Computed values

At the r2SCAN+rVV10 shifted to the HSE06 gap level, C15H15NSe2 (P-1) shows an E_onset (direct absorption, α = 1/μm) of 3.92 eV, a computed absorption onset relative to the band gap of 0.12 eV, an E_onset (direct absorption, α = 10/μm) of 4.86 eV, a direct absorption coefficient at 589 nm of 0.00 per μm and an ideal solar cell efficiency for a 0.5 μm thick absorber with direct absorption only of 0.1 %.
At the r2SCAN meta-GGA level, YRuZn (Imma) shows a density of electronic states at εF of 0.62 per eV per atom.
At the r2SCAN+U+rVV10 level, TlInVBr6 (P-31c) shows an electron effective mass of 1.60 mₑ.
According to r2SCAN+rVV10, SnClF3 (R-3) has an E_hull of 77 meV/atom, an E_coh per atom of 3.73 eV/atom, a ρ of 3.72 g/cm³ and a formation energy per atom including spin-orbit coupling of -2.242 eV/atom.
At the r2SCAN meta-GGA level, GaSc4TeSe2 (P2/m) shows a DOS at the Fermi level (SOC included) of 0.43 per eV per atom.
According to r2SCAN meta-GGA, VWN (P4/nmm) has an ε2^inter(0.5 eV) of 80, an ε2^inter(0.75 eV) of 64, an ε2^inter(1 eV) of 39, an ε2^inter(1.25 eV) of 24, an ε2^inter(1.5 eV) of 20 and an ε2^inter(2 eV) of 25.
According to r2SCAN meta-GGA, PdRuY2 (P4/mmm) has an absorption cross section per unit volume of a small sphere in water from 400 to 700 nm of 20 μm²/μm³ and an absorption cross section per unit volume of a small sphere in water from 700 to 1350 nm of 7.6 μm²/μm³.
According to HSE06 hybrid DFT, antiperovskite Li3OBr (Pm-3m) has a computed minimum direct band gap of 5.88 eV and a computed SOC-corrected band gap of 5.86 eV.
At the r2SCAN meta-GGA level, TiMgF6 (R-3) shows an energy spacing of the two uppermost valence bands of 0.00 eV.
According to r2SCAN+rVV10, tsumoite (BiTe) has a reflectance at 450 nm of 75 %, a reflectance at 550 nm of 71 %, a reflectance at 633 nm of 66 % and a reflectance at 650 nm of 65 %.
According to r2SCAN+U, NiMn3Cm4O12 (P-1) has an E_hull of 4 meV/atom, a ρ of 10.03 g/cm³, a total magnetization of 15 μB per formula unit and a formation energy per atom including spin-orbit coupling of -2.778 eV/atom.
At the r2SCAN meta-GGA level, Al2CuPtLa (P4/nmm) shows an ε2^inter(3 eV) of 6.7 and an ε2^inter(5 eV) of 7.8.